DFT results

Ti6Cr6Ge3SiSb2 [P-6], double counting: fixed, bands: pbesol, kelvin: 600 | PBEsol+DMFT at 600 K with a fixed double counting, paramagnetic | energy gap from paramagnetic DMFT: 0.0 eV | DMFT mass renormalization: 1.70 | Sommerfeld coefficient γ per formula unit from DMFT: 92.7 mJ/(mol K²) | maximum persistent local magnetic moment along one axis in the paramagnetic state (DMFT): 0.85 μB | maximum root-mean-square z component of the instantaneous local moment in DMFT: 2.17 μB
BaCoPd₄ [#187], double counting: fixed, bands: r2scan, kelvin: 600 | r2SCAN+DMFT at 600 K with a fixed double counting, paramagnetic | energy gap from paramagnetic DMFT: 0.0 eV | maximum persistent local magnetic moment along one axis in the paramagnetic state (DMFT): 1.79 μB | maximum root-mean-square z component of the instantaneous local moment in DMFT: 1.92 μB
LiMg₇Fe₈Ge₈ [#99], double counting: fixed, bands: r2scan, kelvin: 600 | r2SCAN+DMFT at 600 K with a fixed double counting, paramagnetic | energy gap from paramagnetic DMFT: 0.0 eV | maximum persistent local magnetic moment along one axis in the paramagnetic state (DMFT): 1.54 μB | maximum root-mean-square z component of the instantaneous local moment in DMFT: 2.20 μB
BeNiScO₄ [#62], double counting: following, bands: pbesol, kelvin: 300 | PBEsol+DMFT at 300 K, paramagnetic | energy gap from paramagnetic DMFT: 0.0 eV | maximum persistent local magnetic moment along one axis in the paramagnetic state (DMFT): 0.98 μB | maximum root-mean-square z component of the instantaneous local moment in DMFT: 1.35 μB
Ni₁₁Ir [#164], double counting: following, bands: r2scan, kelvin: 600 | r2SCAN+DMFT at 600 K, paramagnetic | energy gap from paramagnetic DMFT: 0.0 eV | maximum persistent local magnetic moment along one axis in the paramagnetic state (DMFT): 0.31 μB | maximum root-mean-square z component of the instantaneous local moment in DMFT: 1.02 μB
Hf₇Fe₆Ge₆H₈ [#139], double counting: fixed, bands: r2scan, kelvin: 600 | r2SCAN+DMFT at 600 K with a fixed double counting, paramagnetic | energy gap from paramagnetic DMFT: 0.0 eV | maximum persistent local magnetic moment along one axis in the paramagnetic state (DMFT): 1.58 μB | maximum root-mean-square z component of the instantaneous local moment in DMFT: 2.21 μB
FeCo₃Rh₄Si₄ [#6], double counting: fixed, bands: r2scan, kelvin: 600 | r2SCAN+DMFT at 600 K with a fixed double counting, paramagnetic | energy gap from paramagnetic DMFT: 0.0 eV | maximum persistent local magnetic moment along one axis in the paramagnetic state (DMFT): 1.41 μB | maximum root-mean-square z component of the instantaneous local moment in DMFT: 2.08 μB
TiNb₃S₆ [#36], j: 0.1, double counting: fixed, bands: pbesol, kelvin: 600 | PBEsol+DMFT at 600 K with J = 0.1 eV and a fixed double counting, paramagnetic | energy gap from paramagnetic DMFT: 0.0 eV | DMFT mass renormalization: 1.40 | Sommerfeld coefficient γ per formula unit from DMFT: 18.6 mJ/(mol K²) | maximum persistent local magnetic moment along one axis in the paramagnetic state (DMFT): 0.37 μB | maximum root-mean-square z component of the instantaneous local moment in DMFT: 1.59 μB
La3V4O12 [I4/mmm], double counting: following, bands: pbesol, kelvin: 600 | PBEsol+DMFT at 600 K, paramagnetic | energy gap from paramagnetic DMFT: 0.0 eV | DMFT mass renormalization: 2.04 | Sommerfeld coefficient γ per formula unit from DMFT: 60.7 mJ/(mol K²) | maximum persistent local magnetic moment along one axis in the paramagnetic state (DMFT): 0.67 μB | maximum root-mean-square z component of the instantaneous local moment in DMFT: 1.64 μB
Fe₄Co₃Ni [#123] | PBEsol+DMFT at 600 K with a fixed double counting, paramagnetic | energy gap from paramagnetic DMFT: 0.0 eV | maximum root-mean-square z component of the instantaneous local moment in DMFT: 2.67 μB | maximum persistent local magnetic moment along one axis in the paramagnetic state (DMFT): 2.40 μB
Mo(N₃)₃ [#221], double counting: following, bands: r2scan, kelvin: 600 | r2SCAN+DMFT at 600 K, paramagnetic | energy gap from paramagnetic DMFT: 0.0 eV
Co₂Ga [#139], double counting: fixed, bands: pbesol, kelvin: 600 | PBEsol+DMFT at 600 K with a fixed double counting, paramagnetic | energy gap from paramagnetic DMFT: 0.0 eV | DMFT mass renormalization: 2.60 | Sommerfeld coefficient γ per formula unit from DMFT: 68.5 mJ/(mol K²) | maximum persistent local magnetic moment along one axis in the paramagnetic state (DMFT): 0.81 μB | maximum root-mean-square z component of the instantaneous local moment in DMFT: 1.56 μB